zincblende GaP (space group No. 216), chlorine-on-phosphorus substitution, net spin moment: 0 μB for charge +2, 1 μB for charge +1; DD-r2SCAN + one-dimensional multiphonon theory with HSE06 coupling (remark: one charge is never the lowest (negative U); from an extrapolated curve; other routes probably dominate; such values missed their lab check badly, and real capture can be far faster); direct non-radiative multiphonon capture cross-section for electrons at room temperature, defect initially in charge state +2: 1.4e-24 cm²
β-Si₃N₄ (space group No. 176), phosphorus-on-silicon substitution complexed with a phosphorus-on-silicon substitution, μ_tot(q = +1) = 1 μB, μ_tot(q = 0) = 0 μB, q = 0 in a metastable atomic configuration; DD-r2SCAN + one-dimensional multiphonon theory with HSE06 coupling (remark: one charge is never the lowest (negative U); other routes probably dominate; depends on where the coupling is taken; such values missed their lab check badly, and real capture can be far faster); direct non-radiative multiphonon capture cross-section for electrons at room temperature, defect initially in charge state +1: 9.8e-19 cm²
2H-AlN, rhenium-on-aluminum substitution, μ_tot(q = 0) = 0 μB, μ_tot(q = -1) = 1 μB, q = -1 in a metastable atomic configuration; DD-r2SCAN + one-dimensional multiphonon theory with HSE06 coupling (remark: such values missed their lab check badly, and real capture can be far faster); direct non-radiative multiphonon capture cross-section for electrons at room temperature, defect initially in charge state 0: 1.7e-17 cm²
diamond cubic Si (space group Fd-3m), As on Si's site next to interstitial Cl, net spin 0 μB at charge +2 and 1 μB at charge +1; HISS + one-dimensional multiphonon theory with HSE06 coupling (remark: one charge is never the lowest (negative U); the pair isn't bound at some charges; such values missed their lab check badly, and real capture can be far faster); hole capture cross-section σ_p at room temperature via direct multiphonon emission, defect charge q = +1 before capture: 5.2e-20 cm²
rutile TiO₂ (space group No. 136), rhenium-on-titanium substitution, μ_tot(q = +2) = 1 μB, μ_tot(q = +1) = 2 μB, q = +1 in a metastable atomic configuration; HSE06 + one-dimensional multiphonon theory (remark: depends on the cell's size; the host also self-traps holes; depends on where the coupling is taken; such values missed their lab check badly, and real capture can be far faster); hole capture cross-section σ_p at room temperature via direct multiphonon emission, defect charge q = +1 before capture: 1.8e-19 cm²; hole capture cross-section σ_p at 150 K via direct multiphonon emission, defect charge q = +1 before capture: 5.4e-20 cm²; hole capture cross-section σ_p at 450 K via direct multiphonon emission, defect charge q = +1 before capture: 7.2e-19 cm²; direct multiphonon hole capture coefficient at room temperature for the defect in charge state +1: 1.3e-12 cm³/s; E_a of the hole-capture cross-section σ_p(T) around 300 K (initial charge state q = +1): 0.07 eV
wurtzite GaN (space group No. 186), lithium-on-gallium substitution complexed with an interstitial fluorine atom, net spin moment: 1 μB for charge -2, 0 μB for charge -3; DD-r2SCAN + one-dimensional multiphonon theory with HSE06 coupling (remark: the pair isn't bound at some charges; such values missed their lab check badly, and real capture can be far faster); direct non-radiative multiphonon capture cross-section for electrons at room temperature, defect initially in charge state -2: 1.5e-18 cm²
ordered Hf₀.₅Zr₀.₅O₂ (space group No. 7), yttrium-on-zirconium substitution, net spin moment: 1 μB for charge 0, 0 μB for charge -1; HISS + one-dimensional multiphonon theory with HSE06 coupling (remark: the same atoms are lower as another defect; the carrier changes its orbital on the way; the host also self-traps holes; from an extrapolated curve; near or past the s-wave limit, so it only shows fast capture; such values missed their lab check badly, and real capture can be far faster); hole capture cross-section σ_p at room temperature via direct multiphonon emission, defect charge q = -1 before capture: 3.3e-13 cm²
antiferrodistortive TiSrO₃, palladium-on-titanium substitution, net spin moment: 1 μB for charge -1, 2 μB for charge -2; HSE06 + one-dimensional multiphonon theory (remark: the carrier changes its orbital on the way; depends on the cell's size; may include a distortion of the host itself; such values missed their lab check badly, and real capture can be far faster); direct non-radiative multiphonon capture cross-section for electrons at room temperature, defect initially in charge state -1: 3.2e-16 cm²; direct non-radiative multiphonon capture cross-section for electrons at 150 K, defect initially in charge state -1: 4.7e-16 cm²; direct non-radiative multiphonon capture cross-section for electrons at 450 K, defect initially in charge state -1: 2.4e-16 cm²; electron capture coefficient C_n at room temperature by direct multiphonon capture, initial charge state -1: 3.7e-09 cm³/s; apparent activation energy for thermally activated electron capture, from σ_n(T) near 300 K, capture at charge -1: -0.02 eV
monoclinic HfO2 (space group P21/c), C on O's site next to Sn on Hf's site, on the O site with 3 Hf neighbours at a mean 2.08 Å, net spin 1 μB at charge +3 and 0 μB at charge +2; HSE06 + one-dimensional multiphonon theory (remark: it has rearranged away from the named sites; one charge is never the lowest (negative U); other routes probably dominate; such values missed their lab check badly, and real capture can be far faster); direct non-radiative multiphonon capture cross-section for electrons at room temperature, defect initially in charge state +3: 3.3e-22 cm²; direct non-radiative multiphonon capture cross-section for electrons at 150 K, defect initially in charge state +3: 1.9e-23 cm²; direct non-radiative multiphonon capture cross-section for electrons at 450 K, defect initially in charge state +3: 6.4e-21 cm²; electron capture coefficient C_n at room temperature by direct multiphonon capture, initial charge state +3: 3.1e-15 cm³/s; apparent activation energy for thermally activated electron capture, from σ_n(T) near 300 K, capture at charge +3: 0.17 eV
monoclinic Ga₂O₃, sulfur-on-oxygen substitution complexed with a gallium monovacancy, mean bond lengths 1.84 Å to the 4 O neighbours of the Ga site and 1.91 Å to the 3 Ga neighbours of the O site, net magnetization 1 μB at charge -2 and 0 μB at charge -3; DD-r2SCAN + one-dimensional multiphonon theory with HSE06 coupling (remark: one charge is never the lowest (negative U); such values missed their lab check badly, and real capture can be far faster); direct non-radiative multiphonon capture cross-section for electrons at room temperature, defect initially in charge state -2: 8.1e-21 cm²
4H-SiC (space group P63mc), P on C's site next to a vacancy of C, on the quasi-cubic site of C and the quasi-cubic site of C, net spin 0 μB at charge +3 and 1 μB at charge +2; HISS + one-dimensional multiphonon theory with HSE06 coupling (remark: the pair isn't bound at some charges; the repulsion is overstated; such values missed their lab check badly, and real capture can be far faster); hole capture cross-section σ_p at room temperature via direct multiphonon emission, defect charge q = +2 before capture: 1.7e-20 cm²
α-Al₂O₃, interstitial tantalum atom, μ_tot(q = -1) = 2 μB, μ_tot(q = -2) = 1 μB, q = -1 in a metastable atomic configuration; HISS + one-dimensional multiphonon theory with HSE06 coupling (remark: one charge is never the lowest (negative U); such values missed their lab check badly, and real capture can be far faster); direct non-radiative multiphonon capture cross-section for electrons at room temperature, defect initially in charge state -1: 1.7e-21 cm²
CuAu-I ordered InGaAs2 (space group P-4m2), Ta on Ga's site, net spin 0 μB at charge +2 and 1 μB at charge +1; DD-r2SCAN + one-dimensional multiphonon theory with HSE06 coupling (remark: other routes probably dominate; such values missed their lab check badly, and real capture can be far faster); direct non-radiative multiphonon capture cross-section for electrons at room temperature, defect initially in charge state +2: 1.3e-18 cm²; hole capture cross-section σ_p at room temperature via direct multiphonon emission, defect charge q = +1 before capture: 9.6e-20 cm²
c-BN, titanium-on-boron substitution, net spin moment: 0 μB for charge +1, 1 μB for charge 0; HSE06 + one-dimensional multiphonon theory (remark: from an extrapolated curve; other routes probably dominate; such values missed their lab check badly, and real capture can be far faster); direct non-radiative multiphonon capture cross-section for electrons at room temperature, defect initially in charge state +1: 5.8e-23 cm²; direct non-radiative multiphonon capture cross-section for electrons at 150 K, defect initially in charge state +1: 1e-22 cm²; direct non-radiative multiphonon capture cross-section for electrons at 450 K, defect initially in charge state +1: 5.9e-23 cm²; electron capture coefficient C_n at room temperature by direct multiphonon capture, initial charge state +1: 1.1e-15 cm³/s; apparent activation energy for thermally activated electron capture, from σ_n(T) near 300 K, capture at charge +1: -0.01 eV
rutile GeO2 (space group P42/mnm), Tc on Ge's site, net spin 2 μB at charge +1 and 3 μB at charge 0; HSE06 + one-dimensional multiphonon theory (remark: depends on where the coupling is taken; such values missed their lab check badly, and real capture can be far faster); hole capture cross-section σ_p at room temperature via direct multiphonon emission, defect charge q = 0 before capture: 3.2e-19 cm²; hole capture cross-section σ_p at 150 K via direct multiphonon emission, defect charge q = 0 before capture: 4.1e-19 cm²; hole capture cross-section σ_p at 450 K via direct multiphonon emission, defect charge q = 0 before capture: 3e-19 cm²; direct multiphonon hole capture coefficient at room temperature for the defect in charge state 0: 3.3e-12 cm³/s; E_a of the hole-capture cross-section σ_p(T) around 300 K (initial charge state q = 0): -0.01 eV
hexagonal La₂O₃, nitrogen-on-oxygen substitution, net spin moment: 1 μB for charge +2, 0 μB for charge +1; HSE06 + one-dimensional multiphonon theory (remark: one charge is never the lowest (negative U); the host also self-traps holes; such values missed their lab check badly, and real capture can be far faster); hole capture cross-section σ_p at room temperature via direct multiphonon emission, defect charge q = +1 before capture: 9.8e-19 cm²; hole capture cross-section σ_p at 150 K via direct multiphonon emission, defect charge q = +1 before capture: 8.5e-20 cm²; hole capture cross-section σ_p at 450 K via direct multiphonon emission, defect charge q = +1 before capture: 3.7e-18 cm²; direct multiphonon hole capture coefficient at room temperature for the defect in charge state +1: 7.6e-12 cm³/s; E_a of the hole-capture cross-section σ_p(T) around 300 K (initial charge state q = +1): 0.09 eV